Calculated properties

dissociation step *C₂H₅ → *CH₃ + *CH₂ on the (100) facet of Rh / optB88-vdW//rev-vdW-DF2 (remark: the same calculation in rev-vdW-DF2 missed its lab check) / activation barrier from the adsorbed reactant: 1.03 eV
molybdenum (Mo) (space group Im-3m, no. 229), Cl randomly substituted for Mo, defect-to-lattice-site ratio 6.0:100 / r2SCAN on PBEsol geometries / rough share of the projected density of states at the Fermi level (on Mo): 98 % / rough share of the projected density of states at the Fermi level (on Cl): 2 %
monoclinic hafnium oxide (space group P2₁/c, no. 14), S substitutional on O neighboring a W substitutional on Hf, charge 0, spin 1, on the O site with 3 Hf at a mean 2.08 Å, about C1 symmetry, nucleus: Hf with 6 O at 2.03 to 2.34 Å and 1 S at 2.39 Å, 4.4 Å from the atom with the most spin / DD-PBE0 on HSE06 geometries / net spin on the atom (in its Voronoi cell): 0.018 electrons
amorphous indium zinc oxide with an atomic In:Zn ratio of 1:5, Zn atom (bonded to 4 O; 2.27 Å from the defect) at interstitial H (charge -1; as a hydroxyl; nearest metals Zn at 2.3 Å, Zn at 2.3 Å, Zn at 2.5 Å, Zn at 2.5 Å and In at 2.6 Å) / LAK on r2SCAN geometries (remark: such values missed their lab check; a learned potential made the glass; it may ionize in a larger cell; metals trap two of the electrons, and in HSE06 such forms are almost never as stable as charge +1) / quadrupole coupling C_Q of ⁶⁷Zn: -6.2 MHz
SiH3SiH2 adsorbed on Ni/Si-terminated NiSi(111) precovered with 8.6 CO per nm², 1.16 nm² cell / optB88-vdW//rev-vdW-DF2 (remark: the same calculation in rev-vdW-DF2 missed its lab check on clean surfaces; the surface itself rearranges; the layer rearranges into a higher form than its reference, and a lower one may exist) / formation energy (against SiH4(g) and H2(g)): 0.15 eV / change in adsorption energy from the clean surface (positive if weaker): 1.16 eV
α-cristobalite SiO₂(101) with a single-silanol density of 4.9 nm⁻², reaction O-Ta(NMe2)4* + H2O + H2O → O-Ta(NMe2)3(OH)* + HNMe2 + H2O (co-reactant's ligand exchange; following O-H* + Ta(NMe2)5 → O-Ta(NMe2)4* + HNMe2; the grafted Ta is bonded to one O of the surface), in-plane supercell area of 1.63 nm² / r2SCAN+rVV10 / H-O distance at the transition state (a bond that the reaction forms): 1.50 Å / H-N distance at the transition state (a bond that the reaction forms): 1.42 Å / Ta-O distance at the transition state (a bond that the reaction forms): 2.27 Å / O-H distance at the transition state (a bond that the reaction breaks, shorter of two): 1.02 Å / O-H distance at the transition state (a bond that the reaction breaks, longer of two): 1.12 Å / Ta-N distance at the transition state (a bond that the reaction breaks): 2.17 Å
S substituting for Mo at the coincidence interface of tetragonal MoSi2(110) with TiN(001), substituting on the most open Mo site, one solute atom per 1.06 nm², matched at 6:12 surface cells, rotated by 1.7°, TiN strained by 2.7% and -3.8% / r²SCAN (remark: not checked against measurements; an idealized interface, with no sites tried inside the TiN; the solute relaxes over 1 Å off that site) / segregation energy from a substitutional site in bulk MoSi2 (negative if bound): -4.12 eV
antiferrodistortive strontium titanate, Rh substitutional on Ti, charge 0, spin 1/2, about C1 symmetry, nucleus: O with 1 Ti at 1.95 Å, 1 Rh at 1.96 Å and 3 Sr at 2.68 to 2.76 Å, 1.96 Å from the atom with the most spin, mean of 2 alike / HSE (remark: some of the distortion may be the host's own) / net p spin on the atom (in its PAW sphere): 0.048 electrons
the reaction cyclo[CH(O)CH2CH2CHCHCH2CH2CH]* → cyclo[C(O)CH2CH2CHCHCH2CH2CH]* + H* on Pt(111) / harmonic transition-state theory on rev-vdW-DF2 (remark: this method missed its lab check on barriers; the barrier may be far too high, as the top wasn't joined to the reactant; no saddle, as the path falls straight to the products) / log10 of the forward rate constant in s⁻¹ (200 °C): 11.3 / log10 of the forward rate constant in s⁻¹ (300 °C): 11.7 / log10 of the forward rate constant in s⁻¹ (400 °C): 12.0 / log10 of the backward rate constant in s⁻¹ (300 °C, per site at unit coverages): 2.7
Ruddlesden-Popper Ba5Hf4O13, stress-free, space group I4/mmm, the ideal Ruddlesden-Popper cell's axes a ≤ b / r2SCAN+rVV10 (remark: not checked against measurements) / mean bond angle at the anions that join octahedra: 179.4 degrees
AlH(CH3) adsorbed on Al-terminated RuAl(100) precovered with 3.1 (Cp) per nm², 1.61 nm² cell / rev-vdW-DF2 (remark: this method missed its lab check on clean surfaces; the clean surface's cell may differ in width) / change in adsorption energy from the clean surface (positive if weaker): 0.04 eV
β-Si3N4(0001) with 6.0 OH and 6.0 NH per nm², etch step (*N)2SiF2 + HF(g) + NH3(g) → (*N)SiF3 + *NH + NH3(g) (HF breaking the Si-N back bond, with NH3 as the proton's relay; once the site has reacted with 1 HF; the site also has a dative bond to *NH2), 1.50 nm² cell / transition-state theory on HSE06-D3(BJ)//r2SCAN+rVV10 (remark: r2SCAN+rVV10 missed its lab check on barriers; a higher saddle may lie on the way; a lower path may exist; a proton is already shared or passed in the adsorbed state; the saddle covers only a later part of the step; the surface is metastable, as it has a lower form) / log10 of the rate constant of crossing the barrier in s⁻¹ (from the adsorbed state, 25 °C): -17.8
short-circuited TiC(111)/Hf₀.₅Zr₀.₅O₂(001)/TiC(111) capacitor with a polar Pca2_1 film and C-terminated electrodes, 8 cation planes thick, ordered alloy, rock-salt TiC strained to fit the film, single domain, polarization counted from cubic fluorite / RPBE on r2SCAN+rVV10 geometries (remark: the same calculation in r2SCAN+rVV10 missed its lab check; an electrode reconstructed; an interface reacted; includes any change in the interface's bonding) / change in the electron barrier on polarization switching (pointing away from the electrode minus toward it): -0.48 eV
O vacancy near the interface between amorphous Al₂O₃ and bixbyite In₂O₃(001), Al₂O₃ on top, 0.1 Å into the bixbyite In2O3 from interface 2, at a site bonded to 1 Al + 2 In / r²SCAN (remark: one site in one model; the same calculation in HSE06 missed its lab check) / effective correlation energy U (charge +1): -0.25 eV
F_O-doped Zn₂SnO₄ (P₄₁₂₂) at 3.12% site fraction, 1.5×10²¹ F/cm³, neutral dopants in a periodic supercell, site with 3 Zn and 1 Sn neighbours, lattice fixed at the undoped host's r2SCAN values, site symmetry 1, without spin-orbit coupling / HSE06 on r2SCAN geometries (remark: not checked against measurements; another form is close in energy, and other methods may prefer it) / number of free electrons per dopant: 1
amorphous Ga-Zn oxide (Ga:Zn = 1:1), Ga atom (bonded to 5 O at 1.81 to 2.02 Å), defect-free, quenched sample 3 / HSE06 on r2SCAN geometries (remark: such values missed their lab check; a learned potential made the glass) / quadrupole coupling C_Q of ⁷¹Ga: -16.6 MHz
amorphous InGaZnO_x (In/Ga/Zn molar ratio 2/1/2), Ga atom (bonded to 5 O at 1.87 to 2.01 Å), melt-quench model no. 7, without defects / r²SCAN (remark: such values missed their lab check; a learned potential made the glass) / quadrupole coupling C_Q of ⁷¹Ga: 12.0 MHz / field-gradient asymmetry η: 0.84
B on Hf's site in amorphous Hf41Si11N48, mean over sites / RPBE on r2SCAN geometries (remark: not checked against measurements; a learned potential made the glass; sites were chosen for an easy hop of the host's atom) / barrier to hop into a neighbouring Hf vacancy: 1.38 eV
Al₂O₃ on the cation-terminated In₀.₅Ga₀.₅As(001) surface, O atom (bonded to 1 Al at 1.80 Å, 1 Ga at 2.00 Å and 1 In at 2.14 Å; 5.0 Å from the defect's centre; 0.1 Å into the amorphous Al2O3 from the interface) at an O vacancy (charge 0; at the interface) in a stack / HSE06 ΔSCF (remark: atoms' shifts narrowly missed their lab check; one small model of the interface; the alloy is an ordered stand-in; includes a wider rearrangement of the stack; its carriers may lie in a trap of the stack's own; atoms move off their sites) / core-level O 1s binding-energy shift (relative to the mean line inside the amorphous Al2O3 without the defect): -0.75 eV
diamond cubic silicon (space group Fd-3m, no. 227), substitutional As neighboring an interstitial Cl atom, total magnetic moment 0 μB for q = +2 and 1 μB for q = +1 / HISS (remark: one charge is never the lowest (negative U); the pair isn't bound at some charges) / mass-weighted displacement ΔQ between the charge states (+2/+1): 2.08 amu^½ Å / largest displacement of an atom between the charge states (+2/+1): 0.29 Å
vacant O site in amorphous In–Ga–Zn oxide (In:Ga:Zn = 1:1:4), realization no. 4 of the 156-atom cell / HSE (remark: a learned potential made the glass; not checked against measurements; the RPA puts such levels lower in energy; corrected for the glass's own relaxation) / transition level below conduction band (+2/0, between each charge's most stable site): 0.03 eV
amorphous In-Ga-Zn oxide (In:Ga:Zn = 1:3:6), O atom (bonded to 1 In, 1 Ga and 1 Zn; 2.54 Å from the defect) at interstitial H (charge -1; as a hydroxyl; nearest metals Zn at 2.3 Å, Zn at 2.5 Å, Ga at 2.6 Å, Ga at 2.6 Å and Zn at 2.7 Å) / LAK on r2SCAN geometries (remark: such values missed their lab check; a learned potential made the glass; it may ionize in a larger cell; metals trap two of the electrons, and in HSE06 such forms are almost never as stable as charge +1) / quadrupole coupling C_Q of ¹⁷O: 3.61 MHz
Ta₃N₅ glass, reaction Ta-N + CH3OH → Ta-OCH3 + H-N of one molecule with one Ta-N bond, one representative 2.04 Å bond, the attacked tantalum having 6 N neighbours and the leaving N having 4 Ta neighbours at 99°, 112° and 127° from the bond, before exposure to the molecule / r2SCAN+rVV10 (remark: a learned potential made the glass) / Bader charge of the attacked Ta: 2.51 e / Bader charge of the leaving N: -1.64 e
monoclinic zirconia, Cd substitutional on Zr, total magnetic moment 2 μB for q = +2 and 1 μB for q = +1 / DD-r2SCAN (remark: the same atoms are lower as another defect) / mass-weighted displacement ΔQ between the charge states (+2/+1): 2.86 amu^½ Å / largest displacement of an atom between the charge states (+2/+1): 0.16 Å
rutile SnO2 (space group P42/mnm), Fe on Sn's site, charge -1, 5 unpaired electrons, no free-carrier scattering, 1e20 defects/cm³, averaged over directions / r2SCAN + T-matrix and Boltzmann transport (remark: this method missed its lab check on dopants that give free carriers; the defect's scattering is probably a little low; leaves out scattering by the defect's spin or reorientation) / reduction of the lattice thermal conductivity at 300 K: 8.1 % / added thermal resistivity at 300 K: 1.9 m K/kW
HF attack on the germanium model cluster GeH₂(GeH₃)-GeH₃ with Ge–Ge bond rupture in aqueous solution, adduct-free direct pathway, 1 M etchant, 6 added explicit waters / LC-ωPBE-D3(BJ)/SMD//B3LYP-D4 (remark: this method missed its lab check) / Gibbs energy of the reactant complex relative to the separated reactants (25 °C): 20.6 kJ/mol / Gibbs energy of the transition state relative to the separated reactants (Ge-F forms, Ge-Ge breaks and H transfer, 25 °C): 168.4 kJ/mol / Gibbs energy of the product complex relative to the separated reactants (25 °C): 46.8 kJ/mol
F/a-Al₂O₃ at 7.2 F atoms nm⁻², C atom (bonded to 3 H and Pt; one of 3 alike) of intact adsorbed Pt(MeCp)Me3, θ = 0.90 nm⁻² / PBEsol ΔSCF on r2SCAN+rVV10 geometries (remark: its lab check passed, but had no case like this; one small patch, and a learned potential made the glass; the surface is metastable, as it has a lower form) / core-level C 1s binding energy (from the vacuum level of the adsorbate-free surface, calibrated to one measured line): 290.07 eV
gaseous CHFI2, name: fluorodiiodomethane / G0W0@ωB97X-D3(BJ)//ωB97X-D3(BJ) / binding energy of occupied level 1 (counted from the highest, with levels of like energy grouped): 9.7 eV / binding energy of occupied level 2 (counted from the highest, with levels of like energy grouped): 10.2 eV / binding energy of occupied level 3 (counted from the highest, with levels of like energy grouped): 10.7 eV / binding energy of occupied level 4 (counted from the highest, with levels of like energy grouped): 12.3 eV / binding energy of occupied level 5 (counted from the highest, with levels of like energy grouped): 13.5 eV / binding energy of occupied level 6 (counted from the highest, with levels of like energy grouped): 16.7 eV
HBr adsorbed on bare anatase TiO2(001), coverage 0.78 per nm², intact / ωB97M-V//r2SCAN+rVV10 (remark: not checked against measurements; the real surface's reconstruction is left out; the surface is metastable, as it has a lower form; at best metastable, as a reacted form is lower in r2SCAN+rVV10; a bond of the surface opens) / adsorption energy (negative if bound): -0.52 eV
the aqueous cleavage of the Si-O bond of Si(OH)3-OAs(OH)2 (a cluster model of arsenic-doped oxide) by water (helped by NH3), 3 further explicit waters, etchant at 1 mol/L, associative path / ωB97M-V/C-PCM//B3LYP-D4 (remark: this method missed its lab check) / Gibbs energy of the reactant complex relative to the separated reactants (25 °C): 6.6 kJ/mol / Gibbs energy of the first transition state relative to the separated reactants (Si-O forms and H transfer, 25 °C): 53.7 kJ/mol / Gibbs energy of the intermediate relative to the separated reactants (adduct, 25 °C): 35.6 kJ/mol / Gibbs energy of the second transition state relative to the separated reactants (Si-O breaks, 25 °C): 53.5 kJ/mol / Gibbs energy of the product complex relative to the separated reactants (25 °C): 14.2 kJ/mol
an O vacancy near the interface of SiO2 on Si0.5Ge0.5(001) strained to Si, 5.7 Å into the amorphous SiO2 from interface 1, total charge +1, reaction: Si-H-Si → Si-Si + H on a nearby anion / HISS + transition-state theory with a kT/h prefactor (remark: one path at one site in one model; not checked against measurements) / log10 of the zero-point-corrected forward rate per second (at 125 °C): -21.3 / log10 of the zero-point-corrected forward rate per second (at 400 °C): -7.1
amorphous gallium zinc oxide with an atomic Ga:Zn ratio of 1:2, H atom (of a hydroxyl; nearest O at 0.996 and 1.68 Å; its O has Zn at 2.00 Å (which has 4 O), Zn at 2.06 Å (4 O), Ga at 2.12 Å (3 O)) at interstitial H (charge -1; as a hydroxyl; nearest metals Zn at 2.5 Å, Ga at 2.5 Å, Zn at 2.6 Å, Ga at 2.7 Å and Zn at 2.8 Å) / HSE06 on r2SCAN geometries (remark: such values missed their lab check, which had only other elements; a learned potential made the glass; it may ionize in a larger cell; metals trap two of the electrons, and in HSE06 such forms are almost never as stable as charge +1) / quadrupole coupling C_Q of ²H: 0.206 MHz / field-gradient asymmetry η: 0.04